In experiments on SiC (cubic, F-43m), the smallest direct gap is 6.0 eV (300 K).
Q: What does G0W0@r2SCAN give for 2H-SiC [P63mc] (start: r²SCAN)?
A: The min. Eg^dir (G0W0, r2SCAN start) is 5.40 eV and the lowest direct bandgap relative to the fundamental bandgap (one-shot GW from r2SCAN) is 1.89 eV.

Q: What does G0W0@r2SCAN give for NO₂SmTi [#31] (remark: 4f levels left out)?
A: The min. Eg^dir (G0W0, r2SCAN start) is 2.93 eV and the lowest direct bandgap relative to the fundamental bandgap (one-shot GW from r2SCAN) is 0.06 eV.